* tetragonal Pd3Ti (I4/mmm), neutral Pd vacancy (site 1 of 2), supercell of 32 atoms: DFT (r2SCAN) mean outward relaxation of the nearest neighbours around the defect -0.046 Å, maximum host-atom displacement 0.073 Å
* monoclinic Zn3CuPt (001) (C2/c), film thickness 8.7 Å: DFT (r2SCAN) surface energy per unit area 1.14 J/m²
* YPtPdIn (P63mc), neutral Pd interstitial, 32-atom cell: DFT (r2SCAN) maximum host-atom displacement 0.408 Å
* monoclinic Ga3InN3As (Cm): MACE-MPA-0 (machine-learned potential) ΔEf -0.08 eV atom⁻¹